Calculated properties

Q: What does PBEsol give for InGa3AsBi3 (Amm2) (on the lattice of InAl3AsBi3)?
A: The lowest q = 0 optical phonon frequency ν_opt (minus sign if imaginary) is 26.50 1/cm.